Simulation summary

At the PET-OMAD-S (machine-learned potential) level, orthorhombic Cu2CdSnTe4 in Aem2 shows a K_0 of 47 GPa. At the PET-OMat-S (machine-learned potential) level, orthorhombic Nb2Rh in Fmmm shows a K_0 of 193 GPa. At the HSE06 level, orthorhombic Ni3Ag3Ga2 in Pmmm (constrained to the Ni3Cu3Ga2 lattice) shows a K_0 of 307 GPa. At the PBEsol level, cubic TiMo3 in Fm-3m (at p = 5 GPa) shows a K_0 of 257 GPa. According to PBEsol, rhombohedral InGaAl5As7 in R3m (constrained to the InGaAl5P7 lattice) has a K_0 of 108 GPa. According to PET-OMat-S (machine-learned potential), monoclinic Al3Te2Se2 in C2/m has a K_0 of 43 GPa. At the SevenNet-0 (machine-learned potential) level, monoclinic BaBi2O6 in C2/c shows a K_0 of 72 GPa. At the MACE-MPA-0 (machine-learned potential) level, tetragonal Mn4Fe2PtNi3 in P4mm shows a K_0 of 137 GPa.